Simulation summary

Formula, Space group, Functional, Calculated VBM–CBM gap [eV]
MnAs3O9, C2221, r2SCAN+U, 0.7
Cs3MoF7, P4/mbm, HSE06, 2.3
CaV5O7, P21/c, HSE06, 0.9
In2GeS4, C2/m, HSE06, 1.1
BaAgSeF, P4/nmm, HSE06, 2.3
Li2NiMnTi2O8, C2/m, r2SCAN+U, 1.7
GdCrO4, I4122, HSE06, 2.0
BaWO4-II, -, HSE06, 5.2
Sr2PbUS6, R3, HSE06, 1.5
YAgCdCl6, P-31c, HSE06, 4.3
MgAl2Te4, P-42m, HSE06, 2.3
Rh(Se2O5)(SeO4), Cc, HSE06, 1.4